Simulation summary

We ran HSE06 on a (110) slab of Bi$_2$AlGa [I$\bar{4}$2d] (9.0 Å slab) and found that its calculated energy gap is 0.88 eV. When the (001) surface of Ag8In [I4/mmm] (6.2 Å film) is calculated with PBEsol, the calculated energy gap is 0.00 eV. We ran HISS on a (001) slab of CsBF$_4$ [Pnma] (11.5 Å slab) and found that its calculated energy gap is 10.36 eV. We ran BEEF-vdW on a (100) slab of Ga$_2$NbTa$_2$ [P4/mbm] (6.8 Å slab) and found that its calculated energy gap is 0.00 eV. When a (100) slab of Sn$_4$Rh$_3$ [C2/m] (18.8 Å slab) is calculated with r2SCAN+rVV10, the calculated energy gap is 0.00 eV. When durangite (AlNaAsO$_4$F) is calculated with HSE06, the calculated energy gap is 5.91 eV. We ran HSE06 on NiRuY$_2$ [Fm$\bar{3}$m] and found that its calculated energy gap is 0.00 eV. We ran HSE06 on LaCu2GaGe [P4/nmm] and found that its calculated energy gap is 0.00 eV. We ran r²SCAN on a (001) slab of PtCaGe [P2$_1$/c] (13.9 Å slab) and found that its calculated energy gap is 0.00 eV. We ran PBEsol on a (100)-oriented film of Zn$_4$AgNi (~13 Å thick ({001} of the parent tetragonal lattice)) and found that its calculated energy gap is 0.00 eV. We ran HSE06 on BaMg2Ti2O7 [Cmm2] and found that its calculated energy gap is 2.46 eV. When a (100) slab of BiLaTe [Pnma] (8.0 Å slab) is calculated with HSE06, the calculated energy gap is 0.00 eV. When In3Se2 [Fdd2] is calculated with HSEsol, the calculated energy gap is 0.00 eV. When CsCl-type NpTe is calculated with HSEsol, the calculated energy gap is 0.00 eV. We ran HISS on a (110) slab of GaAgScLa [F$\bar{4}$3m] (5.1 Å slab) (remark: doubtful: the gap is so narrow that the bands may be crossed or inverted) and found that its calculated energy gap is 0.14 eV. When a (110) slab of ZnAuY$_2$ [Fm$\bar{3}$m] (10.0 Å slab) is calculated with HSE06, the calculated energy gap is 0.00 eV. When Sn$_3$In$_3$Ir$_4$ [P2/m] is calculated with HSE06, the calculated energy gap is 0.00 eV. When TiSnS$_2$Te$_2$ [Imm2] is calculated with optPBE-vdW, the calculated energy gap is 0.00 eV. When Ni$_3$PtSi$_4$ [P2$_1$/m] is calculated with HSE06, the calculated energy gap is 0.00 eV. When a (110) slab of InMgLi$_2$ [Fm$\bar{3}$m] (14.1 Å slab) is calculated with r²SCAN, the calculated energy gap is 0.00 eV. We ran LDA on a (010) slab of In$_3$P$_2$As [Cc] (18.9 Å slab) and found that its calculated energy gap is 0.56 eV. We ran HSE06 on a (100) slab of Zr$_5$HfC$_4$ [C2/m] (20.8 Å slab) and found that its calculated energy gap is 0.00 eV. We ran HSE06 on the (100) surface of Ba2MgS2I2 [I4/mmm] (9.9 Å film) and found that its calculated energy gap is 3.55 eV. When Bi$_2$CoSc$_4$Zr$_2$ [Amm2] is calculated with r2SCAN+rVV10, the calculated energy gap is 0.00 eV.